Simulation summary

| compound | functional | Mo–P distance in the transition state, breaking bond [Å] | abs(ν_imag) at the TS, rigid slab [cm⁻¹] | q_ads(TS), net Bader charge [e] | ZPE correction to Ea,fwd [eV] |
|---|---|---|---|---|---|
| Mo(NH3)P(PF3)4_ads → Mo(NH3)P(PF3)3_ads + PF3_ads on Mo2N(001) (β phase, Mo/N surface termination) | rev-vdW-DF2 | 3.40 | 66 | -1.36 | -0.06 |
| the reaction Mo(PF3)3* → Mo(PF3)2* + PF3* on Si-terminated hexagonal MoSi2(10-11) | rev-vdW-DF2 | 3.46 | 49 | -0.02 | -0.04 |